DFT results

LaMnGa in P4/nmm, no. 129
functional: DFT-HSE06
remark: not the ground state
calculated band gap: 0.00 eV